Calculated properties

Q: What does HSE give for the Mg–N complex (Mg_B–N_B) in h-boron nitride (at the measured lattice, charge +2, spin 1/2, about C1 symmetry, nucleus: N with 2 B at 1.43 Å and 1 Mg at 1.97 Å, with the most spin)?
A: The isotropic ¹⁴N hfcc is 39.2 MHz, the dipolar hyperfine coupling T of ¹⁴N (A∥ = A_iso + 2T) is 33.2 MHz, the ¹⁴N nuclear quadrupole coupling constant is 4.10 MHz, the EFG asymmetry parameter η is 0.45, the local spin population from Voronoi analysis is 0.650 electrons and the s-orbital spin population in the atom's PAW sphere is 0.022 electrons.